Calculated properties

Formula	Space group	Case	Functional	Remark	Axial stress under uniaxial loading (tensile positive) [GPa]
Al$_6$SiGe	P-6m2, No. 187	+3% uniaxial strain along [1-100], other dimensions held	PBE	-	2.682
Y$_3$Ni$_6$Si$_2$	Im-3m, No. 229	+2.4% uniaxial strain along [111]	PBE	doubtful	4.055
YGa$_2$	P6/mmm, No. 191	-1.5% uniaxial strain along [0001]	PBEsol	doubtful: two programs disagree under PBEsol	-1.083
cubic spinel germanium(IV) nitride	-	+3% uniaxial strain along [001], other dimensions held	PBEsol	-	10.77
rhombohedral BTO	-	-3.6% uniaxial strain along [1-100], other dimensions held	PBE	-	-9.478
copper gallium selenide	P4/mmm, No. 123	+3% uniaxial strain along [001], other dimensions held	PBEsol	doubtful	4.451
Cs$_3$CuO	P6$_3$/mmc, No. 194	-0.5% uniaxial strain along [1-100]	PBEsol	doubtful	-0.030
BaIn$_2$	P4/nmm, No. 129	-3% uniaxial strain along [110]	r2SCAN	-	-2.036